Simulation summary

Compound	Symmetry	Case	Theory	Calculated band gap Eg [eV]	experiment
PbBr2	P63mc, #186	freestanding sheet, 2 layers	HSE03	3.4	bulk PbBr2 (Pnma): band gap 4.23 eV (from exciton spectrum)